Simulation summary

When CuZn2GaTe4 (I-42m) is calculated with r²SCAN+rVV10, the density is 5.83 g/cm3, the signed distance to the hull of all other phases (positive above) is 5 meV atom⁻¹ and the cohesive energy Ec is 2.97 eV atom⁻¹.
When Sc2Co3Si5 (C2/c) is calculated with r²SCAN, the density is 5.00 g/cm3, the signed distance to the hull of all other phases (positive above) is -3 meV atom⁻¹ and the total density of states (TDOS) at EF is 0.34 per eV per atom.